Simulation summary

| formula | symmetry | system | functional | constant-relaxation-time thermoelectric power for 10²⁰ electrons/cm³ at 900 K [uV/K] | thermopower at 900 K for hole doping of 10²⁰ cm⁻³ within the constant scattering time approximation [uV/K] |
|---|---|---|---|---|---|
| strontium calcium silicide (SrCaSi) | Pnma | temperature: 900, doping: 20 | a constant relaxation time in r2SCAN with spin-orbit coupling | -182 | 336 |